Calculated properties

Calculations on Mn substituting for Al at the coincidence interface of Al3Sc(111) with Si-terminated 3C-SiC(111) (substituting on the most compressed Al site, one solute atom per 1.16 nm², matched at 4:13 surface cells, rotated by 13.9°, SiC strained by 4.1% and 4.1%) with r²SCAN (remark: not checked against measurements; an idealized interface, with no sites tried inside the SiC) yield a segregation energy relative to a substitutional site in bulk Al3Sc (negative = favorable segregation) of 0.13 eV. With GGA-PBEsol, we obtain for Mo on the Al site at the Σ11 (113)[1-10] symmetric tilt grain boundary in L1_2 Al3Sc (one solute atom per 1.11 nm²) (remark: not checked against measurements) a minimum segregation energy over all sites, relative to a substitutional site in bulk Al3Sc (negative if bound) of -0.08 eV.